InAl$_{2}$P$_{2}$Bi (space group I-4m2, #119) by PBEsol on HSE06 bands with spin–orbit coupling → electron mobility at 300 K (mean over directions) 2712 cm²/(V s), electron mobility at 300 K (in the basal plane) 3005 cm²/(V s), electron mobility at 300 K (along c) 2126 cm²/(V s), hole mobility at 300 K (mean over directions) 1390 cm²/(V s), hole mobility at 300 K (in the basal plane) 1845 cm²/(V s), hole mobility at 300 K (along c) 480.0 cm²/(V s)
Ga$_{2}$AlN$_{3}$ (space group Imm2, #44) by PBEsol on HSE06 bands with spin–orbit coupling → electron mobility at 300 K (mean over directions) 1222 cm²/(V s), electron mobility at 300 K (in the strained plane, on average) 1228 cm²/(V s), electron mobility at 300 K (normal to the strained plane) 1209 cm²/(V s), hole mobility at 300 K (mean over directions) 69.35 cm²/(V s), hole mobility at 300 K (in the strained plane, on average) 74.72 cm²/(V s), hole mobility at 300 K (normal to the strained plane) 58.61 cm²/(V s)
YGaN$_{2}$ (space group P-4m2, #115), -0.5% uniaxial strain parallel to [100] by PBEsol on HSE06 bands with spin–orbit coupling (remark: doubtful) → electron mobility at 300 K (mean over directions) 618.2 cm²/(V s), electron mobility at 300 K (along the stress) 586.3 cm²/(V s), electron mobility at 300 K (across the stress, on average) 634.2 cm²/(V s)
YRhTe (space group F-43m, #216), ε$_{biax}$ = -0.8% in the (111) plane by PBEsol on HSE06 bands with spin–orbit coupling → electron mobility at 300 K (mean over directions) 542.1 cm²/(V s), electron mobility at 300 K (in the strained plane, on average) 447.1 cm²/(V s), electron mobility at 300 K (normal to the strained plane) 732.1 cm²/(V s), hole mobility at 300 K (mean over directions) 913.4 cm²/(V s), hole mobility at 300 K (in the strained plane, on average) 1055 cm²/(V s), hole mobility at 300 K (normal to the strained plane) 631.1 cm²/(V s)
CdAlSbSe (space group R3m, #160), ε$_{biax}$ = -3.6% in the (0001) plane by PBEsol on HSE06 bands with spin–orbit coupling → electron mobility at 300 K (mean over directions) 1219 cm²/(V s), electron mobility at 300 K (in the strained plane, on average) 1077 cm²/(V s), electron mobility at 300 K (normal to the strained plane) 1502 cm²/(V s), hole mobility at 300 K (mean over directions) 306.7 cm²/(V s), hole mobility at 300 K (in the strained plane, on average) 430.4 cm²/(V s), hole mobility at 300 K (normal to the strained plane) 59.41 cm²/(V s)
ScInAl$_{2}$N$_{4}$ (space group R-3m, #166), ε$_{biax}$ = -2.4% in the (0001) plane by PBEsol on HSE06 bands with spin–orbit coupling → electron mobility at 300 K (mean over directions) 246.3 cm²/(V s), electron mobility at 300 K (in the strained plane, on average) 267.3 cm²/(V s), electron mobility at 300 K (normal to the strained plane) 204.4 cm²/(V s), hole mobility at 300 K (in the strained plane, on average) 75.99 cm²/(V s)
GaAl2N3 (space group P-3m1), +1% uniaxial strain along [11-20] by PBEsol on HSE06 bands with spin–orbit coupling → electron mobility at 300 K (mean over directions) 529.2 cm²/(V s), electron mobility at 300 K (along the stress) 595.0 cm²/(V s), electron mobility at 300 K (across the stress, on average) 496.3 cm²/(V s), hole mobility at 300 K (mean over directions) 51.25 cm²/(V s), hole mobility at 300 K (along the stress) 15.00 cm²/(V s), hole mobility at 300 K (across the stress, on average) 69.37 cm²/(V s)
InAlN2 (space group P3m1), at 2.5 GPa by PBEsol on HSE06 bands with spin–orbit coupling → electron mobility at 300 K (mean over directions) 934.9 cm²/(V s), electron mobility at 300 K (in the basal plane) 907.9 cm²/(V s), electron mobility at 300 K (along c) 989.0 cm²/(V s), hole mobility at 300 K (mean over directions) 37.26 cm²/(V s), hole mobility at 300 K (in the basal plane) 47.61 cm²/(V s), hole mobility at 300 K (along c) 16.55 cm²/(V s)
2H-SnS2 (space group P-3m1), +3.6% shear strain between [0001] and [11-20] by PBEsol on HSE06 bands with spin–orbit coupling → electron mobility at 300 K (mean over directions) 53.04 cm²/(V s); vs experiment: SnS2 (P-3m1): electron mobility 18 cm²/(V s) (Hall mobility, n-type)
Sc3AlN4 (space group C2/m) by PBEsol on HSE06 bands with spin–orbit coupling → electron mobility at 300 K (mean over directions) 566.9 cm²/(V s), electron mobility at 300 K (in the strained plane, on average) 708.9 cm²/(V s), electron mobility at 300 K (normal to the strained plane) 283.0 cm²/(V s), hole mobility at 300 K (mean over directions) 272.5 cm²/(V s), hole mobility at 300 K (in the strained plane, on average) 254.5 cm²/(V s), hole mobility at 300 K (normal to the strained plane) 308.4 cm²/(V s)
Ca$_{2}$SSe (space group R-3m, #166), +1.5% uniaxial strain parallel to [0001] by PBEsol on HSE06 bands with spin–orbit coupling → electron mobility at 300 K (mean over directions) 68.52 cm²/(V s), electron mobility at 300 K (along the stress) 68.34 cm²/(V s), electron mobility at 300 K (across the stress, on average) 68.61 cm²/(V s), hole mobility at 300 K (mean over directions) 38.41 cm²/(V s), hole mobility at 300 K (along the stress) 24.51 cm²/(V s), hole mobility at 300 K (across the stress, on average) 45.36 cm²/(V s)
LiTaOsSi (space group F-43m) by PBEsol on HSE06 bands with spin–orbit coupling → electron mobility at 300 K (mean over directions) 413.3 cm²/(V s), hole mobility at 300 K (mean over directions) 180.7 cm²/(V s)
TiIrZnAl (space group F-43m, #216) by PBEsol on HSE06 bands with spin–orbit coupling → electron mobility at 300 K (mean over directions) 31.67 cm²/(V s), hole mobility at 300 K (mean over directions) 89.57 cm²/(V s)
h-boron nitride (space group P6$_{3}$/mmc, #194), +2.4% uniaxial strain parallel to [1-100] by PBEsol on HSE06 bands with spin–orbit coupling → electron mobility at 300 K (mean over directions) 47.76 cm²/(V s), electron mobility at 300 K (along the stress) 116.2 cm²/(V s), electron mobility at 300 K (across the stress, on average) 13.53 cm²/(V s), hole mobility at 300 K (mean over directions) 102.2 cm²/(V s), hole mobility at 300 K (along the stress) 98.89 cm²/(V s), hole mobility at 300 K (across the stress, on average) 103.8 cm²/(V s); vs experiment: unstrained BN (hexagonal (h-BN), P63/mmc): hole mobility 20 cm²/(V s); unstrained BN (hexagonal, P63/mmc): electron mobility 50 cm²/(V s)
GaAl$_{2}$BP$_{4}$ (space group P3m1, #156), ε$_{biax}$ = +1.5% in the (0001) plane by PBEsol on HSE06 bands with spin–orbit coupling → electron mobility at 300 K (mean over directions) 354.1 cm²/(V s), electron mobility at 300 K (in the strained plane, on average) 520.3 cm²/(V s), electron mobility at 300 K (normal to the strained plane) 21.79 cm²/(V s), hole mobility at 300 K (mean over directions) 115.3 cm²/(V s), hole mobility at 300 K (in the strained plane, on average) 150.7 cm²/(V s), hole mobility at 300 K (normal to the strained plane) 44.52 cm²/(V s)
3R-MoSSe (space group R3m, #160) by PBEsol on HSE06 bands with spin–orbit coupling → electron mobility at 300 K (mean over directions) 118.6 cm²/(V s), electron mobility at 300 K (in the basal plane) 121.2 cm²/(V s), electron mobility at 300 K (along c) 113.4 cm²/(V s), hole mobility at 300 K (mean over directions) 205.8 cm²/(V s), hole mobility at 300 K (in the basal plane) 253.9 cm²/(V s), hole mobility at 300 K (along c) 109.8 cm²/(V s)
Al3PSb2 (space group P3m1) by PBEsol on HSE06 bands with spin–orbit coupling → electron mobility at 300 K (mean over directions) 1405 cm²/(V s), electron mobility at 300 K (in the basal plane) 1565 cm²/(V s), electron mobility at 300 K (along c) 1085 cm²/(V s), hole mobility at 300 K (mean over directions) 723.0 cm²/(V s), hole mobility at 300 K (in the basal plane) 1004 cm²/(V s), hole mobility at 300 K (along c) 160.3 cm²/(V s)
Al$_{3}$BP$_{4}$ (space group P-4m2, #115) by PBEsol on HSE06 bands with spin–orbit coupling → electron mobility at 300 K (mean over directions) 337.5 cm²/(V s), electron mobility at 300 K (in the basal plane) 474.2 cm²/(V s), electron mobility at 300 K (along c) 64.18 cm²/(V s), hole mobility at 300 K (mean over directions) 222.8 cm²/(V s), hole mobility at 300 K (in the basal plane) 234.3 cm²/(V s), hole mobility at 300 K (along c) 199.7 cm²/(V s)
wurtzite aluminum antimonide by PBEsol on HSE06 bands with spin–orbit coupling → electron mobility at 300 K (mean over directions) 789.5 cm²/(V s), electron mobility at 300 K (in the basal plane) 1056 cm²/(V s), electron mobility at 300 K (along c) 255.7 cm²/(V s), electron mobility at 300 K (in the strained plane, on average) 1056 cm²/(V s), electron mobility at 300 K (normal to the strained plane) 255.7 cm²/(V s), hole mobility at 300 K (mean over directions) 814.7 cm²/(V s); vs experiment: AlSb (F-43m): hole mobility 0.042 m²/(V s) (300 K, pure); AlSb (phase not stated): electron mobility 0.02 m²/(V s) (293 K, not accurately determined)
AuGeP (space group R3m) by PBEsol on HSE06 bands with spin–orbit coupling (remark: doubtful) → electron mobility at 300 K (mean over directions) 2125 cm²/(V s), electron mobility at 300 K (in the basal plane) 1784 cm²/(V s), electron mobility at 300 K (along c) 2808 cm²/(V s), hole mobility at 300 K (mean over directions) 750.4 cm²/(V s), hole mobility at 300 K (in the basal plane) 912.2 cm²/(V s), hole mobility at 300 K (along c) 426.7 cm²/(V s)
NaLiS (space group P4/nmm, #129) by PBEsol on HSE06 bands with spin–orbit coupling → electron mobility at 300 K (mean over directions) 76.19 cm²/(V s), electron mobility at 300 K (in the basal plane) 72.87 cm²/(V s), electron mobility at 300 K (along c) 82.84 cm²/(V s)
NaIrSe2 (space group R3m) by PBEsol on HSE06 bands with spin–orbit coupling → electron mobility at 300 K (mean over directions) 244.6 cm²/(V s), electron mobility at 300 K (in the basal plane) 280.9 cm²/(V s), electron mobility at 300 K (along c) 171.9 cm²/(V s)
Ca$_{2}$SnS$_{3}$ (space group P-3m1, #164) by PBEsol on HSE06 bands with spin–orbit coupling → electron mobility at 300 K (mean over directions) 54.01 cm²/(V s), electron mobility at 300 K (in the basal plane) 65.17 cm²/(V s), electron mobility at 300 K (along c) 31.69 cm²/(V s)
wurtzite beryllium oxide (space group P6$_{3}$mc, #186), ε$_{biax}$ = -1.5% in the (11-20) plane by PBEsol on HSE06 bands with spin–orbit coupling → electron mobility at 300 K (mean over directions) 419.6 cm²/(V s), electron mobility at 300 K (in the strained plane, on average) 410.8 cm²/(V s), electron mobility at 300 K (normal to the strained plane) 437.3 cm²/(V s)